[r2SCAN ΔSCF on r2SCAN+rVV10 geometries] O-covered Ir(111) (0.25 ML, fcc sites, 2×2), surface Ir atom (bonded to 9 Ir, and to C of the adsorbate; 1.1 Å below the adsorbate-free surface's top heavy atom) beside reacted CF2 (split into CF (on Ir and O) and F (on Ir)), areal coverage of 0.98 per square nanometer (remark: its lab check passed, but had no case like this; other products may be lower): core-level Ir 4f7/2 binding energy (from the Fermi level, calibrated to one measured line) = 60.78 eV, core-level Ir 4f7/2 binding-energy shift (relative to the substrate's own line) = -0.02 eV, initial-state part of the Ir 4f7/2 shift (relative to the substrate's own line) = -0.25 eV, final-state (screening) part of the Ir 4f7/2 shift (relative to the substrate's own line) = 0.23 eV